Calculated properties

When the FrAlGe(101) surface (P4/nmm) (7.9-Å-thick slab) is calculated with TASK, the DOS near E_F (about ±0.2 eV) is 0.151 states/eV per atom.
When a neutral Bi monovacancy (VBi) in Rh₂AsBi (P2₁/c) (vs. pure elements, 32 atoms/cell) is calculated with PET-OMat-S (machine-learned potential), the formation energy E_f is 1.93 eV.